Computed values

We ran ωB97M-V//ωB97X-D3(BJ) on the polar dissociation of an isolated RuI(CO)2 molecule to RuI(CO)⁻ and CO⁺ by electron impact (remark: not checked against measurements) and found that its thermochemical threshold energy at 0 K is 13.58 eV.